Simulation summary

According to r2SCAN meta-GGA, Ba4Zr(PO4)4 (R-3m, rhombohedral) has a net moment of 0.00 μB per atom.
At the r2SCAN+rVV10 level, Si2(CN2)N2 (Aea2) shows a net moment of 0.00 μB per atom.